DFT results

Sr2Co5B4 (Fmmm, no. 69); r²SCAN; electron occupation of the 3d subshell per cobalt atom: 7.9; occupied Co 3d band center relative to the Fermi level: -1.80 eV; electron occupation of the 2p subshell per boron atom: 2.7; occupied B 2p band center relative to the Fermi level: -3.30 eV
Li2Mn5O10 (P-1, no. 2); r²SCAN+U; ΔE_f: -1.99 eV atom⁻¹
Mn2FeInC (P4/mmm); r²SCAN; average Bader charge of Mn: 0.72 e; average Bader charge of Fe: 0.40 e; average Bader charge of In: -0.20 e; average Bader charge of C: -1.63 e
Zr3CBi (Cmcm, no. 63); r²SCAN; Re(ε) at 633 nm: 2.6; imaginary permittivity ε″ at 633 nm: 16
CsRb2AgF4 (Cmcm, no. 63); r²SCAN; theoretical VBM–CBM gap: 3.31 eV
half-Heusler LuNiSb (F-43m, no. 216); r²SCAN; r2SCAN-calculated gap in the absence of spin-orbit effects: 0.31 eV
Hf4MoZn3 (P4/mmm, no. 123); r²SCAN; wavelength of the dip in reflectivity: 440 nm; reflectance at the dip: 48 %
LiAl2(OH)6Br (P6_3/mcm, no. 193); r²SCAN+rVV10; electron occupation of the 4p subshell per bromine atom: 5.6; centroid of the occupied Br 4p PDOS (E_VBM = 0): -0.25 eV
MnNiRhSn (F-43m, no. 216); r²SCAN; ΔE_f: -0.37 eV atom⁻¹
Ca3Ag2Zn4 (C2/m, no. 12); r²SCAN; theoretical VBM–CBM gap: 0.00 eV
Zr3ZnC2 (P6_3/mmc, no. 194); r²SCAN; plasma frequency: 3.31 eV; Fermi-surface rms average of v_F: 4.13 ×10⁵ m/s; ρλ: 20.4 ×10⁻¹⁶ Ω m²; minimum unscreened plasma frequency: 1.88 eV; largest principal plasma frequency: 3.83 eV; figure of merit ρλ along the optimal transport axis: 15.7 ×10⁻¹⁶ Ω m²
Cu2RhF6 (Pnnm); r²SCAN; closest Cu–F contact distance: 1.96 Å; closest Rh–F contact distance: 2.00 Å